crystal	space group	method	ΔH_f [eV atom⁻¹]
Sr2NaAuO4	P4/mmm	SevenNet-l3i5 (machine-learned potential)	-1.79